Relaxed structures from a DFT study of C on Ge's site next to a vacancy of Ge in Ge (Fd-3m); at the measured lattice

They can include metastable forms, forms that only their symmetry keeps from distorting, and reference structures, such as a clean host or a free molecule. Many lattices were held, and may come from another functional. Learned potentials proposed many of the starting structures, and made any amorphous part.

A supercell with the defect (1 C and 62 Ge atoms, charge -3, net moment 1 μB), relaxed in r2SCAN:
63
Lattice="-11.3141 0.0001 0 -0.0001 11.3155 0 0 0 -11.3156" pbc="T T T"
Ge -4.917 6.424 -10.661
Ge -10.669 0.681 -10.62
Ge -4.951 0.725 -10.599
Ge -7.775 3.54 -10.611
Ge -2.097 3.52 -10.621
Ge -10.594 6.349 -10.637
Ge -7.79 9.21 -10.599
Ge -2.128 9.19 -10.582
Ge -6.382 2.115 -9.161
Ge -9.201 4.936 -9.184
Ge -3.522 4.956 -9.204
Ge -0.69 7.749 -9.193
Ge -6.351 7.801 -9.201
Ge -3.546 10.628 -9.159
Ge -0.764 2.066 -9.146
Ge -9.247 10.571 -9.14
Ge -10.613 3.495 -7.774
Ge -7.749 6.348 -7.792
Ge -2.045 0.555 -7.654
Ge -7.768 0.681 -7.718
Ge -4.935 3.501 -7.737
Ge -2.158 6.403 -7.742
Ge -4.901 9.135 -7.735
Ge -10.702 9.186 -7.683
Ge -0.692 4.967 -6.38
Ge -9.192 7.749 -6.381
Ge -3.502 2.031 -6.309
Ge -9.241 2.066 -6.309
Ge -6.321 4.976 -6.337
Ge -6.287 10.571 -6.288
Ge -3.247 8.069 -6.226
Ge -1.039 10.148 -6.03
Ge -4.82 6.485 -5.067
Ge -10.73 0.557 -5.024
Ge -7.768 3.521 -4.975
Ge -2.114 3.541 -4.959
Ge -10.647 6.405 -4.913
Ge -7.804 9.191 -4.942
Ge -4.797 0.554 -4.701
Ge -0.852 8.073 -3.828
Ge -0.764 2.032 -3.569
Ge -9.185 4.957 -3.55
Ge -3.504 5.029 -3.567
Ge -6.25 7.869 -3.589
Ge -6.342 2.125 -3.525
Ge -9.225 10.628 -3.522
C -3.823 10.916 -3.249
Ge -2.369 0.551 -2.277
Ge -2.004 6.486 -2.252
Ge -4.788 9.459 -2.282
Ge -7.726 6.424 -2.155
Ge -10.653 9.134 -2.173
Ge -7.785 0.726 -2.116
Ge -10.65 3.501 -2.137
Ge -4.923 3.583 -2.148
Ge -3.482 7.868 -0.821
Ge -0.784 10.57 -0.784
Ge -9.226 2.115 -0.689
Ge -3.546 2.123 -0.732
Ge -6.356 4.979 -0.716
Ge -0.735 4.977 -0.75
Ge -9.187 7.801 -0.723
Ge -6.352 10.629 -0.716

A supercell with the defect (1 C and 62 Ge atoms, charge -3, net moment 1 μB), relaxed in HSE06:
63
Lattice="-11.3141 0.0001 0 -0.0001 11.3155 0 0 0 -11.3156" pbc="T T T"
Ge -4.918 6.427 -10.663
Ge -10.67 0.684 -10.621
Ge -4.951 0.719 -10.598
Ge -7.776 3.538 -10.611
Ge -2.1 3.523 -10.618
Ge -10.596 6.351 -10.634
Ge -7.789 9.206 -10.599
Ge -2.125 9.192 -10.585
Ge -6.378 2.115 -9.165
Ge -9.199 4.939 -9.186
Ge -3.526 4.958 -9.203
Ge -6.35 7.8 -9.199
Ge -0.691 7.752 -9.192
Ge -3.542 10.624 -9.16
Ge -0.765 2.066 -9.146
Ge -9.244 10.575 -9.143
Ge -10.61 3.494 -7.777
Ge -7.752 6.35 -7.789
Ge -2.045 0.558 -7.653
Ge -7.766 0.684 -7.717
Ge -4.937 3.5 -7.736
Ge -2.159 6.401 -7.741
Ge -4.894 9.129 -7.733
Ge -10.7 9.191 -7.686
Ge -0.691 4.963 -6.381
Ge -9.193 7.752 -6.38
Ge -3.504 2.033 -6.306
Ge -9.24 2.066 -6.308
Ge -6.322 4.976 -6.339
Ge -6.281 10.571 -6.292
Ge -3.238 8.069 -6.215
Ge -1.038 10.151 -6.032
Ge -4.82 6.481 -5.068
Ge -10.732 0.559 -5.025
Ge -7.77 3.524 -4.972
Ge -2.116 3.543 -4.956
Ge -10.647 6.402 -4.913
Ge -7.801 9.192 -4.946
Ge -4.799 0.556 -4.699
Ge -0.86 8.071 -3.836
Ge -0.766 2.033 -3.568
Ge -3.507 5.027 -3.564
Ge -6.247 7.869 -3.592
Ge -6.344 2.124 -3.524
Ge -9.185 4.958 -3.546
Ge -9.225 10.625 -3.528
C -3.83 10.923 -3.241
Ge -2.371 0.554 -2.274
Ge -2.003 6.482 -2.251
Ge -4.789 9.459 -2.282
Ge -7.724 6.427 -2.154
Ge -10.655 9.129 -2.179
Ge -7.787 0.72 -2.118
Ge -10.651 3.5 -2.135
Ge -4.927 3.581 -2.145
Ge -3.479 7.868 -0.823
Ge -0.78 10.571 -0.79
Ge -9.222 2.115 -0.693
Ge -3.548 2.123 -0.729
Ge -6.356 4.979 -0.715
Ge -0.733 4.977 -0.749
Ge -9.189 7.8 -0.724
Ge -6.352 10.626 -0.717

A supercell with the defect (1 C and 62 Ge atoms, charge -3, net moment 1 μB), relaxed in PBEsol:
63
Lattice="-11.3141 0.0001 0 -0.0001 11.3155 0 0 0 -11.3156" pbc="T T T"
Ge -4.913 6.438 -10.672
Ge -10.68 0.68 -10.617
Ge -4.948 0.721 -10.606
Ge -7.773 3.539 -10.613
Ge -2.098 3.527 -10.613
Ge -10.59 6.35 -10.639
Ge -7.799 9.218 -10.59
Ge -2.124 9.193 -10.586
Ge -6.384 2.11 -9.162
Ge -9.2 4.937 -9.183
Ge -3.534 4.963 -9.204
Ge -6.352 7.805 -9.199
Ge -0.689 7.752 -9.195
Ge -3.54 10.632 -9.16
Ge -0.779 2.059 -9.134
Ge -9.266 10.571 -9.123
Ge -10.608 3.484 -7.778
Ge -7.746 6.35 -7.791
Ge -7.77 0.68 -7.709
Ge -4.937 3.497 -7.737
Ge -2.149 6.393 -7.745
Ge -4.887 9.133 -7.73
Ge -10.722 9.185 -7.659
Ge -2.041 0.536 -7.63
Ge -0.689 4.956 -6.381
Ge -9.192 7.749 -6.377
Ge -3.51 2.026 -6.306
Ge -9.251 2.059 -6.295
Ge -6.317 4.98 -6.338
Ge -6.275 10.577 -6.286
Ge -3.209 8.077 -6.23
Ge -1.09 10.094 -5.983
Ge -4.798 6.493 -5.078
Ge -10.755 0.537 -5.026
Ge -7.777 3.529 -4.972
Ge -2.116 3.536 -4.958
Ge -10.652 6.401 -4.913
Ge -7.798 9.194 -4.946
Ge -4.791 0.552 -4.685
Ge -0.866 8.088 -3.865
Ge -0.768 2.03 -3.562
Ge -3.502 5.03 -3.566
Ge -6.232 7.878 -3.598
Ge -6.348 2.129 -3.531
Ge -9.188 4.967 -3.54
Ge -9.227 10.63 -3.527
C -3.813 10.92 -3.261
Ge -2.383 0.544 -2.287
Ge -1.99 6.493 -2.269
Ge -4.767 9.474 -2.301
Ge -7.714 6.437 -2.16
Ge -10.661 9.128 -2.187
Ge -7.78 0.722 -2.117
Ge -10.65 3.497 -2.134
Ge -4.922 3.58 -2.148
Ge -0.734 4.981 -0.751
Ge -3.472 7.877 -0.837
Ge -0.786 10.574 -0.798
Ge -9.227 2.111 -0.686
Ge -3.538 2.125 -0.73
Ge -6.357 4.984 -0.716
Ge -9.189 7.805 -0.725
Ge -6.349 10.618 -0.719

A supercell with the defect (1 C and 62 Ge atoms, charge -3, net moment 1 μB), relaxed in RPBE:
63
Lattice="-11.3141 0.0001 0 -0.0001 11.3155 0 0 0 -11.3156" pbc="T T T"
Ge -4.912 6.438 -10.674
Ge -10.679 0.682 -10.618
Ge -4.946 0.719 -10.609
Ge -7.773 3.538 -10.614
Ge -2.1 3.53 -10.612
Ge -10.592 6.35 -10.635
Ge -7.8 9.221 -10.589
Ge -2.125 9.192 -10.585
Ge -6.384 2.108 -9.166
Ge -9.201 4.936 -9.184
Ge -3.536 4.968 -9.199
Ge -6.35 7.804 -9.198
Ge -0.692 7.752 -9.188
Ge -3.542 10.632 -9.157
Ge -0.779 2.06 -9.133
Ge -9.27 10.574 -9.119
Ge -10.611 3.489 -7.776
Ge -7.749 6.35 -7.791
Ge -7.77 0.682 -7.71
Ge -4.936 3.495 -7.74
Ge -2.164 6.409 -7.729
Ge -4.883 9.128 -7.725
Ge -2.035 0.535 -7.628
Ge -10.734 9.197 -7.649
Ge -0.692 4.964 -6.378
Ge -9.199 7.75 -6.376
Ge -3.509 2.027 -6.31
Ge -9.253 2.06 -6.295
Ge -6.317 4.979 -6.339
Ge -6.277 10.577 -6.289
Ge -3.204 8.102 -6.197
Ge -1.108 10.098 -5.965
Ge -4.797 6.494 -5.084
Ge -10.758 0.536 -5.033
Ge -7.777 3.532 -4.97
Ge -2.117 3.538 -4.958
Ge -10.663 6.414 -4.901
Ge -7.801 9.193 -4.945
Ge -4.783 0.544 -4.699
Ge -0.89 8.11 -3.869
Ge -0.764 2.029 -3.564
Ge -3.504 5.032 -3.565
Ge -6.233 7.871 -3.6
Ge -6.342 2.125 -3.537
Ge -9.192 4.971 -3.537
Ge -9.229 10.631 -3.527
C -3.779 10.884 -3.295
Ge -2.37 0.538 -2.294
Ge -1.984 6.494 -2.272
Ge -4.76 9.461 -2.309
Ge -7.713 6.437 -2.161
Ge -10.663 9.125 -2.189
Ge -7.776 0.72 -2.12
Ge -10.647 3.495 -2.135
Ge -4.921 3.579 -2.149
Ge -0.732 4.98 -0.752
Ge -3.471 7.87 -0.837
Ge -0.783 10.574 -0.795
Ge -9.223 2.108 -0.688
Ge -3.533 2.121 -0.735
Ge -6.356 4.981 -0.716
Ge -9.19 7.803 -0.724
Ge -6.344 10.61 -0.725
